Calculated properties

We ran DD-PBE0 on HSE06 geometries on the point defect Ir(Si) in α-quartz silica (#154) (charge +2, spin 1/2, about C2 symmetry, nucleus: Ir with 4 O at 1.77 to 1.80 Å, part of the defect and with the most spin) (remark: transition-metal guests' couplings missed their lab check; much of the isotropic part may be the PAW potential's error; the PAW potential made test molecules' isotropic parts too large; the orbital term is left out, and may be large; the isotropic part lacks core polarization) and found that its isotropic ¹⁹³Ir hyperfine coupling a is -124 MHz.

We ran DFT-HSE06 on the point defect Ir(Si) in silicon (charge 0, spin 1/2, about C3v symmetry, nucleus: Ir with 4 Si at 2.31 to 2.34 Å, part of the defect and with the most spin) (remark: transition-metal guests' couplings missed their lab check; much of the isotropic part may be the PAW potential's error; the PAW potential made test molecules' isotropic parts too large; the orbital term is left out, and may be large; the isotropic part lacks core polarization; in a test radical the isotropic part was over 25% off the all-electron value) and found that its isotropic ¹⁹³Ir hyperfine coupling a is -14.9 MHz.